DFT-PBEsol predicts that TiMgN2 (space group No. 166) (under biaxial strain of +1% in the (0001) plane) has an energy relative to the unstrained structure of 3.115 meV atom⁻¹ and a mean biaxial stress (tension positive) of 5.361 GPa.